Simulation summary

[B2GP-PLYP-D3(BJ)//ωB97X-D3(BJ)] gaseous GaH3(PMe3), name: trihydrido(trimethylphosphine)gallium (remark: not checked against measurements; the ion is at best metastable; a dipole-bound anion wouldn't show in this basis): adiabatic EA (anion relaxes to weakly associated fragments) = -0.57 eV